Q: What does DFT-r2SCAN give for the (Be_Si–Cl_C) defect complex in 4H-silicon carbide (in its lowest form at each charge) (remark: not checked against measurements)?
A: The minimum principal component of the elastic dipole tensor, charge state -1, Fermi level at the valence band maximum (positive for expansion) is 10.2 eV, the P_2 (principal elastic dipole components ordered P_1 ≤ P_2 ≤ P_3, positive = expansive), q = -1, E_F = E_VBM is 13.5 eV and the largest principal value of the elastic dipole tensor in charge state -1 with the Fermi level at the VBM (positive for lattice expansion) is 15.9 eV.

Task: estimate the DFT-r2SCAN result for the (Cl_O–Nb_Zr) defect complex in baddeleyite (zirconium oxide) (in its lowest form at each charge) (remark: the supercell may bias an open shell's anisotropy; not checked against measurements).
Answer: minimum principal component of the elastic dipole tensor, charge state -1, Fermi level at the valence band maximum (positive for expansion) 0.3 eV, P_2 (principal elastic dipole components ordered P_1 ≤ P_2 ≤ P_3, positive = expansive), q = -1, E_F = E_VBM 7.5 eV and largest principal value of the elastic dipole tensor in charge state -1 with the Fermi level at the VBM (positive for lattice expansion) 16.6 eV

Task: estimate the DFT-r2SCAN result for the (F_O–F_O) defect complex in theta-aluminium oxide (C2/m) (in its lowest form at each charge) (remark: not checked against measurements).
Answer: P_min (q = 0), lowest principal value of the elastic dipole tensor P_ij (P > 0 for expansion) 3.5 eV, median of the three elastic dipole tensor eigenvalues for the defect with charge 0 (positive when the crystal tends to expand) 8.7 eV and largest eigenvalue of the defect force-dipole tensor at charge 0 (positive when the defect expands the lattice) 11.2 eV

Task: estimate the DD-r2SCAN result for the (La_Zr–Sr_Hf) defect complex in ordered Hf0.5Zr0.5O2 (Pc) (an ordered alloy, in its lowest form at each charge) (remark: the pair may not be bound; not checked against measurements).
Answer: minimum principal component of the elastic dipole tensor, charge state -3, Fermi level at the valence band maximum (positive for expansion) 31.8 eV, P_2 (principal elastic dipole components ordered P_1 ≤ P_2 ≤ P_3, positive = expansive), q = -3, E_F = E_VBM 41.6 eV and largest principal value of the elastic dipole tensor in charge state -3 with the Fermi level at the VBM (positive for lattice expansion) 56.1 eV

Task: estimate the DD-r2SCAN result for the (Cd_Ga–Fe_Ga) defect complex in wurtzite gallium(III) nitride (P63mc) (in its lowest form at each charge) (remark: the spin is unsure; not checked against measurements).
Answer: minimum principal component of the elastic dipole tensor, charge state +1, Fermi level at the valence band maximum (positive for expansion) 8.3 eV, P_2 (principal elastic dipole components ordered P_1 ≤ P_2 ≤ P_3, positive = expansive), q = +1, E_F = E_VBM 11.6 eV and largest principal value of the elastic dipole tensor in charge state +1 with the Fermi level at the VBM (positive for lattice expansion) 15.0 eV

Task: estimate the DFT-r2SCAN result for the (Sr_Hf–Ti_Hf) defect complex in m-hafnium dioxide (in its lowest form at each charge) (remark: not checked against measurements).
Answer: minimum principal component of the elastic dipole tensor, charge state -2, Fermi level at the valence band maximum (positive for expansion) 7.3 eV, P_2 (principal elastic dipole components ordered P_1 ≤ P_2 ≤ P_3, positive = expansive), q = -2, E_F = E_VBM 12.3 eV and largest principal value of the elastic dipole tensor in charge state -2 with the Fermi level at the VBM (positive for lattice expansion) 25.7 eV

Q: What does DD-r2SCAN give for As on Si's site next to Se on Si's site in diamond cubic Si (Fd-3m) (in its lowest form at each charge)?
A: The minimum principal component of the elastic dipole tensor, charge state +1, Fermi level at the valence band maximum (positive for expansion) is 0.8 eV, the P_2 (principal elastic dipole components ordered P_1 ≤ P_2 ≤ P_3, positive = expansive), q = +1, E_F = E_VBM is 0.8 eV and the largest principal value of the elastic dipole tensor in charge state +1 with the Fermi level at the VBM (positive for lattice expansion) is 14.9 eV.